| Formula | Space group | System | Theory | no. of unpaired e⁻ (charge +1) | no. of unpaired e⁻ (charge 0) | no. of unpaired e⁻ (charge -1) |
|---|---|---|---|---|---|---|
| Mg2CdZn2Te5 | I-4m2, No. 119 | indium incorporated on the cadmium sublattice (InCd) | r2SCAN+rVV10 with HSE06 band edges | 0.00 | 1 | 0.00 |